First-principles data

Compound; Space group; System; Method; Remark; Film resistivity ρ at t = 5 nm, T = 295 K [uOhm cm]; Film resistivity ρ at t = 10 nm, T = 295 K [uOhm cm]; Film resistivity ρ at t = 20 nm, T = 295 K [uOhm cm]
Li₂AuIn; F4̄3m; J ∥ [11̄0] on (110), single crystal, Fuchs-Sondheimer-type diffuse surfaces with p = 0; r2SCAN + a Boltzmann size-effect model; "not checked against measurements; its bulk resistivity comes from a calculation that missed its lab check"; 16.4; 12.8; 10.8